VRhZn in P4/nmm, tetragonal, under biaxial strain of -1% in the (001) plane; r2SCAN; lowest Γ-point phonon frequency excluding acoustic modes (imaginary reported as negative): 99.64 cm⁻¹
WVN in P3m1, trigonal; MACE-MPA-0 (machine-learned potential); lowest Γ-point phonon frequency excluding acoustic modes (imaginary reported as negative): 89.91 cm⁻¹
YSc2AlN4 in Pmmm; HSE06; lowest Γ-point phonon frequency excluding acoustic modes (imaginary reported as negative): -184.0 cm⁻¹
CaRu2P2 in I4/mmm, tetragonal; PBEsol; lowest Γ-point phonon frequency excluding acoustic modes (imaginary reported as negative): 164.6 cm⁻¹